Calculated properties

DFT (r2SCAN) gives Bi_{Zn} in ZnBF5 (C2/c, monoclinic) (1 of 4 replaced) (remark: doubtful: two programs disagree under PBEsol) a largest local spin magnetic moment μ_spin of 0.220 μ_B.
HSEsol predicts that the (010) surface of FeNb2O6 (C2/m) (7.5 Å film) has a largest local spin magnetic moment μ_spin of 3.556 μ_B.
DFT (r2SCAN) predicts that Au_{Cu} in AgCuF6 (R-3, rhombohedral) (1 of 4 replaced) (remark: doubtful: two programs disagree under PBEsol) has a largest local spin magnetic moment μ_spin of 1.027 μ_B.
DFT (r2SCAN) gives Te substituting for As in CaMn2As2 (P-3m1) (1 in 12) (remark: doubtful) a largest local spin magnetic moment μ_spin of 4.243 μ_B.